DFT results

Crystal  Case  Method  Remark  Fermi-referenced Mo 3d5/2 XPS binding energy calibrated to a single measured peak [eV]  Mo 3d5/2 core-level shift with respect to the substrate line [eV]
clean Mo(110)  surface Mo atom (bonded to 10 Mo, and to O of the adsorbate; 0.1 Å above the adsorbate-free surface's top heavy atom; one of 2 alike) beside intact adsorbed butanal, surface concentration Γ = 0.89 nm⁻²  PBEsol ΔSCF on r²SCAN+rVV10 geometries  its lab check passed, but had no case like this  227.86  -0.04